First-principles data

Within HISS, a (110)-oriented surface of YRhGe in Pnma (film thickness 5.4 Å) (remark: doubtful) is found to have a workfunction of 3.43 eV. Within r2SCAN+SOC, a (110)-oriented surface of Sc₅ZrRh₄ in P4/mmm (film thickness 4.5 Å) is found to have a workfunction of 3.66 eV. Within DFT-PBEsol, a two-dimensional structure of SnGeTe₃ is found to have a workfunction of 4.87 eV. A (100)-oriented surface of La₂Sb in Pnma (film thickness 10.3 Å) was studied in DFT-HSE06, where its workfunction equals 2.50 eV.